| Crystal | Space group | Case | Method | Result |
|---|---|---|---|---|
| Ni16Pt15AuGe7Si24B | P1, triclinic | - | DFT-r2SCAN | cell volume per atom 13.8 Å³/atom |
| VSbO5 | C2/c, monoclinic | - | DFT-r2SCAN | cell volume per atom 14.4 Å³/atom |
| Na2Ba2(O2)3 | C2/m | - | DFT-HSE06 | calculated E_gap 4.02 eV |
| Cu2HgGeSeS3 | Cm, monoclinic | (11-1) slab | DFT-r2SCAN | γ_surf 0.43 J/m2 |